First-principles data

Task: estimate the BLYP result for HfZr2TiO8 in #82.
Answer: theoretical widest gap near the Fermi level 3.403 eV and theoretical gap between filled and empty levels 3.403 eV

Task: estimate the PBE+D3(BJ) result for Hf2SSe3 in #12.
Answer: volume 23.8 Å³ per atom